Simulation summary

TiN(100) (clean surface), reaction [C4H9S]* + Mo(C6H6)2 → [C4H9S]Mo(C6H6)* + C6H6 at a full inhibitor layer of butanethiol (bound by BuSH → C4H9S* + ½ H2; 5.6 per nm²), 10 Pa gas pressure, 1.78 nm² cell by transition-state theory on optB88-vdW//r²SCAN+rVV10 (remark: not checked against measurements; a structure isn't fully relaxed; from a constrained structure, not a true saddle; its electronic state is in doubt; the reference layer relaxed to a lower form; with estimated vibrations) => log10 of the reaction probability at 250 °C -55.2
amorphous MoO3 with 4.1 × 10¹⁴ OH/cm² (model of Mo native oxide), reaction Ru(tmm)(CO)3 → Ru(tmm)(CO)2* + CO (Ru(tmm)(CO)3 = tricarbonyl(trimethylenemethane)ruthenium) at a full inhibitor layer of acetic acid (bound by AcOH + OH* → C2H3O2* + H2O; 4.1 per nm²), 10 Pa gas pressure, 1.46 nm² cell by transition-state theory on HSE06-D3(BJ)//r²SCAN+rVV10 (remark: not checked against measurements; from a constrained structure, not a true saddle; one patch of a glass that a learned potential made; the reference layer relaxed to a lower form; with estimated vibrations) => log10 of the reaction probability at 250 °C -15.6